crystal	symmetry	method	volume per atom [Å^3/atom]
Mo12NiSi3	Pmmm	r2SCAN	15